Computed values

* bare Rh(111) surface, P atom (bonded to 3 Cl, and to Rh of the surface) of intact adsorbed PCl3, coverage 1.01 × 10¹⁴ cm⁻²: PBEsol ΔSCF on r2SCAN+rVV10 geometries (remark: not checked against measurements; at best metastable, as a reacted form is lower) core-level P 2p3/2 binding-energy shift (relative to P bonded to 3 Cl in gaseous PCl3, after adding the adsorbate-free surface's work function) -2.57 eV